First-principles data

DFT-PBE gives Ge3C (P3m1) (+1.6% biaxial strain in the (0001) plane) a strain perpendicular to the (0001) plane of -0.530 %.